Crystal, Symmetry, System, Method, Remark, Result
Ru-Al compound Ru3Al, Immm, "(010) facet, t_film = 4.3 Å", SevenNet-l3i5 (machine-learned potential), -, specific surface energy 2.07 J/m2
zinc tungsten nitride Zn3WN4, Pmn2_1, -, r2SCAN, -, reciprocal of the direction-averaged inverse hole effective mass 1.341 m0
Mo4TeSeS6, -, atomically thin sheet, HSE06@PBE, doubtful, electron affinity χ 3.34 eV
Hf2NP, R-3m, -, PBE, -, ΔHf -1.37 eV/atom